DFT results

According to LDA, VHf2TaO8 [P2/m] (remark: doubtful: it includes the strain energy of another functional's geometry) has a formation energy of -3.36 eV/atom.
At the SevenNet-l3i5 (machine-learned potential) level, Al1 O6 Sc1 Y2 [P4/mmm, no. 123] shows a formation energy of -3.10 eV/atom.
At the PET-MAD-S 1.6 (machine-learned potential) level, Al5P3As2 [I-4m2] shows a formation energy of -0.68 eV/atom.
According to PBE, LaBiAl2O6 [R32] has a formation energy of -2.65 eV/atom.
According to r2SCAN, Pb6 S2 Se3 Te1 [P2, no. 3] has a formation energy of -0.63 eV/atom.
At the revPBE level, Mg1 Nb2 O9 Sr3 [P-3m1, no. 164] shows a formation energy of -2.79 eV/atom.
According to PBE, Hf1 N4 Si2 [P2₁/m, no. 11] (remark: doubtful: it includes the strain energy of another functional's geometry) has a formation energy of -1.04 eV/atom.
At the PBE level, Pb3 S2 Te1 [I4/mmm, no. 139] shows a formation energy of -0.45 eV/atom.
According to r2SCAN, Ga5 Pb3 [C222, no. 21] has a formation energy of 0.13 eV/atom.
Experimentally, La2Al2O6 (R-3c) has a formation enthalpy of -3588 kJ/mol (298 K). At the optB88-vdW level, Al1 La1 O3 [I4/mcm, no. 140] shows a formation energy of -3.67 eV/atom.
According to PET-MAD-S 1.6 (machine-learned potential), B1 Ga4 N6 Y1 [P3m1, no. 156] has a formation energy of -0.61 eV/atom.
According to rev-vdW-DF2, B2 C1 Ge1 Hg1 [Pmn2₁, no. 31] has a formation energy of 0.56 eV/atom.